First-principles data

When Ni2 O6 Pa1 Rb3 (space group C2/m, #12) is calculated with r2SCAN+U, the size of the spin moment per nickel atom with spin-orbit interaction included is 1.71 Bohr magnetons and the total spin magnetization with SOC is 3.99 μB per formula unit.
We ran DFT-r2SCAN on NiRhB (space group F-43m) and found that its heat of formation is -0.28 eV per atom.